Calculated properties

cubic In2PdPt (space group Fm-3m); LDA; ΔEf: -0.49 eV per atom
rhombohedral Pb2S3 (space group R-3m); r2SCAN+rVV10+SOC; electronic DOS in a window of about ±0.2 eV centered on the Fermi energy: 0.451 states/eV per atom
InGaS3 (space group P21/m); HSE06+D3(BJ); volume: 22.2 Å³/atom
orthorhombic Be2CdSSe2 (space group Cmc2_1); r2SCAN (remark: without LO-TO splitting); highest Γ-point phonon frequency: 525 cm⁻¹
cubic Au3In (space group Pm-3m); mBEEF; ΔEf: -0.14 eV per atom
orthorhombic BaCaCdTe3 (space group Cmcm); r2SCAN; calculated Eg: 1.89 eV
tetragonal C2LaMo2 (space group I4/mmm); MACE-MPA-0 (machine-learned potential) (remark: doubtful: it relaxed to a cell whose proportions differ from the given one's by over 8%); volume: 15.9 Å³/atom
monoclinic HfO6Pb2Ti (space group Cm); PBEsol; ρ_calc: 8.756 g/cm³; mean NN distance: 2.052 angstrom; cell parameter a: 11.02 angstrom; lattice parameter b: 5.387 angstrom; unit cell dimension c: 5.401 angstrom; conventional unit cell angle β: 119.3 °